Computed values

According to r²SCAN, Pt6Zn5Ga in #71 has an ω_p of 6.95 eV, a root-mean-square Fermi velocity of 11.9 ×10⁵ m/s, a ρλ of 12.7 ×10⁻¹⁶ Ω m², a smallest intraband plasma frequency of 5.94 eV, a largest principal value of ω_p of 8.43 eV and a ρλ along the most favorable axis of 8.65 ×10⁻¹⁶ Ω m².
At the r²SCAN shifted to the HSE06 gap level, Na2LaHgF8 in #2 shows a refractive index n at 48° from [010] (λ = 589 nm) of 1.53, a refractive index (589 nm, 45° from c) of 1.83 and a refractive index n at 42° from [010] (λ = 589 nm) of 1.97.